First-principles data

With TASK, we obtain for LiICl2 (P63/mmc) (at 1 GPa) an energy at which optical absorption first reaches 10 per micrometre of 4.205 eV, a reflectance at 589 nm of 11.12 %, a real refractive index (589 nm) of 2.000, an optical extinction coefficient at a wavelength of 589 nm of 0.012, a real refractive index (193 nm) of 1.067 and an optical extinction coefficient at a wavelength of 193 nm of 0.422.
With DFT (r2SCAN), we obtain for B1 Lu1 P1 Ru2 (Cmcm, no. 63) a formation energy from the elements of -0.78 eV atom⁻¹.
With SevenNet-l3i5 (machine-learned potential), we obtain for Ni2 Si2 V1 (I4/mmm, no. 139) a C11 of 151.4 GPa, a C12 of 179.0 GPa, a C13 of 163.5 GPa, a C33 of 293.5 GPa and a C44 of 14.79 GPa.
With HISS, we obtain for Co2 Mo3 Ni1 Si3 (P3m1, no. 156) (-2% uniaxial strain along [1-100]) a mean atomic volume of 13.6 Å^3/atom.
With hybrid DFT (HSE06), we obtain for Ba3 Ga1 In2 Mg3 (P-62m, no. 189) (+3% biaxial strain in the (11-20) plane) (remark: doubtful) an energy difference ΔE with respect to the unstrained lattice of 7.539 meV per atom.
With PET-OMat-S (machine-learned potential), we obtain for Au1 Pb1 Sb1 (F-43m, no. 216) a mean atomic volume of 28.0 Å^3/atom.
Calculations on Al2 Cr1 Fe2 Ir2 Ti1 (P-4m2, no. 115) with mBEEF (remark: not the ground state; doubtful: it includes the strain energy of another functional's geometry) yield a formation energy from the elements of -0.61 eV atom⁻¹.
With DFT (r2SCAN), we obtain for L12 Fe₃Ge (+2% uniaxial strain along [001], other dimensions held) a magnetic moment of 1.98 Bohr magnetons per atom. As measured, unstrained Fe3Ge (cubic L1_2 (ε1), Pm-3m) has a saturation moment per atom of 1.65 μB (0 K).
With MACE-MPA-0 (machine-learned potential), we obtain for Be1 Na1 P1 (P6₃/mmc, no. 194) a mean atomic volume of 17.0 Å^3/atom.
Calculations on Fe5 Ir1 (Amm2, no. 38) with DFT (LDA) (remark: doubtful: it includes the strain energy of another functional's geometry) yield a formation energy from the elements of -0.13 eV atom⁻¹.
Calculations on C1 Gd2 N2 O2 (P-3m1, no. 164) with optB86b-vdW+U+SOC yield a magnetic moment of 1.99 Bohr magnetons per atom.
With DFT (r2SCAN), we obtain for B4 Co3 Fe4 Ni1 (Amm2, no. 38) a cell parameter a of 7.074 angstrom, a unit-cell parameter b of 4.167 angstrom, a lattice parameter c of 7.244 angstrom, a crystallographic density Dx of 7.810 g/cc and an avg. NN distance rNN of 2.114 angstrom.